{"formula": "HfTa5C6", "sg": "C2/m", "xc": "r2SCAN meta-GGA", "field gradient Vzz (Hf) [×10²¹ V/m²]": -1.34, "field gradient's asymmetry (Hf)": 0.26, "quadrupole coupling size (Hf) [MHz]": 109, "highest NQR line (Hf) [MHz]": 23.3}
{"formula": "Rh5Ti2P", "sg": "Pbam, No. 55", "xc": "r2SCAN meta-GGA", "interband ε2 (3 eV)": 35, "interband ε2 (5 eV)": 10}